First-principles data

Crystal & Symmetry & Case & Theory & Remark & Result \\
\hline
orthorhombic TiMo2NbC4 & Pmm2, no. 25 & - & HSE06 & - & density of states within about 0.2 eV of the Fermi energy 0.328 states/eV per atom \\
tetragonal Pd5SnSe2 & I4/mmm, no. 139 & +1.5% biaxial strain parallel to (001) & GAM & - & density of states within about 0.2 eV of the Fermi energy 0.491 states/eV per atom \\
trigonal RbLiZnF6 & P312, no. 149 & uniaxially strained by -1.5% along [0001] & LAK & doubtful: the average over energy may be far from the value at the Fermi level itself, and can even change the other way & density of states within about 0.2 eV of the Fermi energy 1.129 states/eV per atom \\
orthorhombic zirconium digermanide & Cmcm, no. 63 & - & SOGGA & - & density of states within about 0.2 eV of the Fermi energy 0.258 states/eV per atom \\
hexagonal Hf4AsSnN2 & P-6m2, no. 187 & using the Hf4AuSnN2 cell parameters & HISS & - & density of states within about 0.2 eV of the Fermi energy 0.312 states/eV per atom \\
Pt3In4 & R-3m & on the lattice of Rh3In4 & PBEsol & - & density of states within about 0.2 eV of the Fermi energy 0.358 states/eV per atom \\
W3Ru & Pm-3m & - & HISS & - & density of states within about 0.2 eV of the Fermi energy 0.778 states/eV per atom; average Fermi velocity 6.306 10⁵ m/s \\
tetragonal Zr2GaSb3 & P-4m2, no. 115 & sheared by +1.2% between the [100] and [001] axes & r2SCAN & - & density of states within about 0.2 eV of the Fermi energy 0.335 states/eV per atom; strain-induced change in total energy 0.569 meV per atom; shear stress 0.676 GPa \\
InGa2N2As & P3m1 & +3.6% biaxial strain in the (10-10) plane, other dimensions held & r2SCAN+SOC & - & density of states within about 0.2 eV of the Fermi energy 0.101 states/eV per atom \\
tetragonal AgCo2Al3 & P4/mmm, no. 123 & - & LDA & - & density of states within about 0.2 eV of the Fermi energy 0.508 states/eV per atom \\
Ta2Si & I4/mcm & +2.4% biaxial strain in the (110) plane, other dimensions held & WC & - & density of states within about 0.2 eV of the Fermi energy 0.577 states/eV per atom \\
tetragonal YRhPO & P4/nmm, no. 129 & - & r2SCAN & - & density of states within about 0.2 eV of the Fermi energy 0.485 states/eV per atom \\